Simulation summary

When an ultrathin sheet of trigonal S6Sn2Te (space group P-31m) (2 layers) is calculated with PET-OMat-S+D3(BJ) (machine-learned potential), the cleavage energy is 0.32 J/m2.